Simulation summary

1. corundum (Al₂O₃), substitutional hafnium on the aluminum site complexed with substitutional fluorine on the oxygen site (HfAl–FO), in its lowest form at each charge: r²SCAN (remark: the supercell may bias an open shell's anisotropy; not checked against measurements) minimum eigenvalue of the elastic dipole tensor P(q = -1), electron chemical potential at the VBM (positive for a defect that expands the host) 13.8 eV, P_2 (principal elastic dipole components ordered P_1 ≤ P_2 ≤ P_3, positive = expansive), q = -1, E_F = E_VBM 25.0 eV, largest elastic dipole eigenvalue at charge -1, Fermi energy at the valence-band maximum (positive if the lattice expands) 34.2 eV